Calculated properties

Within TM, SnLa (001) (Cmcm, #63) (6.6 Å film) (remark: doubtful: it includes the strain energy of another functional's geometry) is found to have a surface energy γ of 1.05 J/m².
Within r²SCAN+SOC, the (110) surface of Y4AuAl3 (P4/mmm) (7.6 Å film) (remark: doubtful: it includes the strain energy of another functional's geometry) is found to have a surface energy γ of 1.16 J/m².